Task: estimate the LAK on r2SCAN geometries result for an O atom (bonded to 2 In and 1 Ga; 2.92 Å from the defect) at an O vacancy (charge 0; the missing O was bonded to 2 In and 2 Ga; nearest metals Ga at 1.6 Å, Ga at 1.7 Å, In at 2.6 Å, In at 2.8 Å and Ga at 3.4 Å) in amorphous In-Ga oxide (In:Ga = 2:1) (remark: such values missed their lab check; a learned potential made the glass; includes a lasting rearrangement of the glass).
Answer: ¹⁷O quadrupolar coupling constant C_Q 4.72 MHz

Q: What does r2SCAN + harmonic transition-state theory give for O$_{i}$ diffusion in TaN (tantalum nitride) (space group P$\bar{6}$2m) (O replacing and ejecting N, fastest direction in the (001) plane, under 1 bar H$_2$O + 1 bar H$_2$, assuming dilute solution and no compound) (remark: not checked against measurements; a lower path may have been missed)?
A: The log10 permeability in atoms/(m·s) at 100 °C is -45.6, the log10 permeability in atoms/(m·s) at 400 °C is -15.9 and the log10 permeability in atoms/(m·s) at 800 °C is -2.0.

Task: estimate the PBEsol in Quantum ESPRESSO on r2SCAN+rVV10 geometries result for ferroelectric orthorhombic (Pca2_1) Hf$_{0.5}$Zr$_{0.5}$O$_2$(001) sandwiched between short-circuited Rh(001) electrodes (idealized single-domain stack with sharp interfaces, ordered alloy film of 8 cation planes, its in-plane lattice imposed on cubic close-packed Rh, polarization taken as the change from cubic fluorite) (remark: the same calculation in HSE06 missed its lab check; the electrode is strained by up to 6.2%; an electrode reconstructed).
Answer: φ$_{Bn}$ at the interface where P points from the electrode into the film 1.87 eV, electron barrier height for polarization directed toward the interface 2.53 eV, hole barrier Φ$_h$ at the interface with negative bound polarization charge 2.18 eV and depth of the valence-band maximum below the electrode Fermi level (P toward the interface) 1.52 eV

Q: What does ωB97M(2) with measured sublimation enthalpies and rev-vdW-DF2's formation energy of the solid give for the reaction Ni(tmeda)Cl2(g) + 3/2 [Al(N(CH3)2)3]2(g) → NiAl(s) + 2 Al(N(CH3)2)2Cl(g) + tmeda(g) + 5 CH3NCH2(g) + 5/2 H2(g) (tmeda: tetramethylethylenediamine) (remark: the same calculation in ωB97M-V missed its lab check)?
A: The reaction enthalpy at 298 K is 7.88 eV.

Q: What does r2SCAN on r2SCAN+rVV10 geometries give for the reaction Si-O + HCl → Si-Cl + H-O of one molecule with one Si-O bond in amorphous Hf2Si2O5N2 (at one 1.61 Å bond picked for a low transition state, with the attacked Si bonded to 3 O and 1 N, and the leaving O to 2 Si at an angle of 176° to the bond) (remark: the same calculation in r2SCAN+rVV10 missed its lab check on reaction energies; a learned potential made the glass; the search is unsure in glasses with a metal; the attacked bond doesn't fully break)?
A: The reaction energy ΔE referenced to the isolated molecule and the bare glass, negative if favorable is 0.65 eV.

Task: estimate the r2SCAN meta-GGA result for a Zn atom (bonded to 4 O; to 5 O without the defect; 3.68 Å from the defect) at an O vacancy (charge +2; the missing O was bonded to 3 In and 1 Zn; nearest metals Zn at 2.1 Å, In at 2.4 Å, In at 2.5 Å, In at 3.0 Å and Zn at 3.7 Å) in In-Zn-O in the amorphous phase (In:Zn at. ratio 2:1) (remark: such values missed their lab check; a learned potential made the glass; includes a lasting rearrangement of the glass).
Answer: electric quadrupole interaction constant C_Q(⁶⁷Zn) -13.7 MHz and quadrupolar asymmetry parameter η$_Q$ 0.39

Q: What does r2SCAN+rVV10 give for the ligand transfer F* + Ga(NMe2)3 → NMe2* + GaF(NMe2)2, which hands NMe2 to a top Si atom (originally bonded to 3 O and 1 F) on F-covered α-cristobalite SiO$_2$(101), 4.9 F per nm² (1.63 nm² surface cell) (remark: this method missed its lab check on barriers; a lower path may exist)?
A: The activation energy from the adsorbed state is 0.39 eV, the energy of the transition state relative to the isolated reactants is -0.30 eV, the E$_{TS}$ − E$_{products}$(ads) is 0.43 eV and the overall activation energy with desorption included, taken as the largest climb from any state to a later one is 0.69 eV.

Q: What does TASK give for a V_S–2H complex near the a-HfO$_2$/monolayer WS$_2$ interface (1L-WS$_2$ side of interface 1, defect-interface separation 1.5 Å) (remark: one site in one model; shallow levels aren't counted; the passivant doesn't stay bonded at the defect; its depth differs with its charge)?
A: The stable defect charge at E$_F$ = E$_V$ of 1L-WS$_2$ is 2 e and the thermodynamically stable charge state q at E$_F$ = E$_c$ of monolayer WS$_2$ is 0.00 e.

Task: estimate the r2SCAN+rVV10 result for the added Al atom (originally bonded to 5 F) carrying 3 CH3COO (the surface has 3 F fewer) on alpha-AlF$_3$ (01$\bar{1}$2) slab with one surplus AlF$_3$ formula unit on the surface (1.92 nm² surface cell) (remark: a state is an ion pair, not a neutral adsorbed molecule; a state may be metastable).
Answer: Bader charge on Al 2.61 e, net Bader charge of all ligands -2.52 e, Δz(Al), outward positive 1.94 Å and number of remaining Al–surface bonds 0

Task: estimate the r2SCAN ΔSCF on HSE06 geometries result for a Ge atom (bonded to 2 Si at 2.42 Å and 1 Ge at 2.52 Å; 2.1 Å from the defect's centre; 0.8 Å into the Si0.5Ge0.5 from the interface) at a Ge vacancy (charge -1; spin moment 1 μB; 2.1 Å into the Si0.5Ge0.5 from the interface) in a stack of coherent epitaxial Si$_{0.5}$Ge$_{0.5}$ film on Si(001) (remark: atoms' shifts narrowly missed their lab check; one small model of the interface; the mean of any spin-split line).
Answer: shift in the germanium 2p core-electron binding energy from its mean inside the pristine Si$_{0.5}$Ge$_{0.5}$ -0.83 eV

Task: estimate the r2SCAN+rVV10 result for the band of the skeletal bend at N bonded to two C and Hf (mixed with the skeletal bend at Hf bonded to three N and Si; Hf-N stretch of N bonded to two C and Hf; the lower in wavenumber of 2 such; one mode per cell) at the reacting site after the step Si-H* + Hf(NEtMe)4 → Si-Hf(NEtMe)3* + HNEtMe on Si(100)-(2×1), with one H on each dimer atom (1.2 nm² cell) (remark: not checked against measurements; the product may have lower forms).
Answer: infrared intensity per cell for polarization perpendicular to the surface 1.7 km/mol

Q: What does ωB97M-V/C-PCM//B3LYP-D4 give for the aqueous cleavage of the Ga-O bond of Ga(OH)2(H2O)-OSn(OH)3 (a cluster model of an oxide of In, Ga, Zn or Sn, such as IGZO or ITO) by H3PO4 (3 further explicit waters, etchant at 1 mol/L, a path on which the metal first binds the new group) (remark: this method missed its lab check; includes the metal's uptake of water; the metal may hold too few waters; forms with a further bridge, which can be much lower, were left out)?
A: The ΔG of the reactant complex vs. separated reactants (25 °C) is -91.7 kJ mol⁻¹ and the Gibbs free energy of the product complex relative to the separated reactants at 25 °C is -85.4 kJ mol⁻¹.

Q: What does r2SCAN+rVV10 give for an O atom (bonded to H and O, and to Cu of the surface) of intact adsorbed HO2 on bare Cu(111) (coverage 1.14 per nm²) (remark: at best metastable, as a reacted form is lower)?
A: The d(O–H) is 0.97 Å, the O-O bond distance is 1.53 Å, the O–Cu bond length to the surface is 2.09 Å and the height h above the top non-H atom of the adsorbate-free slab is 2.0 Å.

Q: What does rev-vdW-DF2//r2SCAN+rVV10 give for the reaction H2O(g) → OH* + H* (dissociative adsorption) at two atoms of one trimer (bare As and bare As) on (111)B-oriented GaAs with a clean 2×2 surface (1.66 nm² surface cell) (remark: not checked against measurements; other bonds change too)?
A: The energy of the product relative to the separated reactants is 1.73 eV.

Q: What does HISS give for a S-for-O substitution (S$_{O}$) in monoclinic Ga$_2$O$_3$ (3-fold Ga-coordinated O site, mean distance 1.91 Å, total magnetic moment 1 μB for q = +1 and 0 μB for q = 0) (remark: one charge is never the lowest (negative U))?
A: The mass-weighted lattice relaxation ΔQ between the +1 and 0 charge states is 2.89 amu^½ Å and the maximum atomic displacement between charge states +1 and 0 is 0.23 Å.

Q: What does r2SCAN with HSE06 band edges give for an Ag-for-Zn substitution (Ag$_{Zn}$) in MgZnO$_2$ (magnesium zinc oxide) (space group Pmc2$_1$) (ordered structure, atoms exchanged with the bulk elements) (remark: not checked against measurements)?
A: The E$_{form}$ (E$_F$ at midgap) is 4.33 eV and the most stable charge state with the Fermi level at midgap is 0.00 e.